| crystal | system | theory | remark | result |
|---|---|---|---|---|
| hydroxylated monoclinic ZrO2(-111) with 4.5 bridging OH nm⁻² | reaction O-H* + Ru(EtCp)2 → O-Ru(EtCp)* + EtCpH (Ru(EtCp)2 = bis(ethylcyclopentadienyl)ruthenium) at a full inhibitor layer of butylphosphonic acid (bound by BuPO3H2 + OH* → PC4H10O3* + H2O; 4.5 per nm²), 1.33 nm² cell | optB88-vdW//r²SCAN+rVV10 | not checked against measurements; from a constrained structure, not a true saddle; the reference layer relaxed to a lower form | TS energy relative to separated reactants 8.87 eV; activation energy Ea referenced to the adsorbed state 9.96 eV; ΔE‡ shift of the TS level by the inhibitor (inhibited − uninhibited, best site on each) 8.34 eV |
| clean W(110) surface | reaction WCl5 → WCl5* (between the inhibitors) at a full inhibitor layer of bis(dimethylamino)dimethylsilane (bound by SiMe2(NMe2)2 → SiC4H12N* + C2H6N*; 1.3 per nm²), 1.48 nm² cell | optB88-vdW//r²SCAN+rVV10 | not checked against measurements; the top may be a constrained point on the way into the layer | TS energy relative to separated reactants -1.03 eV |